{"formula": "O6PtRh2Sr", "sg": "C2/c, #15", "xc": "r2SCAN", "crystallographic density D_x [g cm⁻³]": 6.94, "decomposition energy (negative if stable) [meV atom⁻¹]": 26, "E_coh [eV/atom]": 4.88}
{"formula": "BrClK", "sg": "I4/mmm, #139", "xc": "r²SCAN+rVV10", "crystallographic density D_x [g cm⁻³]": 2.65, "decomposition energy (negative if stable) [meV atom⁻¹]": 11, "E_coh [eV/atom]": 2.76}
{"formula": "LiN", "sg": "Pmmm", "xc": "r2SCAN", "crystallographic density D_x [g cm⁻³]": 1.57, "decomposition energy (negative if stable) [meV atom⁻¹]": 164, "Fermi-level density of states [per eV per atom]": 0.31}
{"formula": "Ge4Ir6As4S9", "sg": "Cmc21", "xc": "r2SCAN", "crystallographic density D_x [g cm⁻³]": 8.55, "decomposition energy (negative if stable) [meV atom⁻¹]": 25, "E_coh [eV/atom]": 4.79}